Simulation summary

With HSE06, we obtain for cabriite (Pd₂CuSn) (external pressure of 4 GPa) (remark: doubtful: it includes the strain energy of another functional's geometry) a relative enthalpy ΔH vs. the P4/mmm polymorph of 41.16 meV per atom.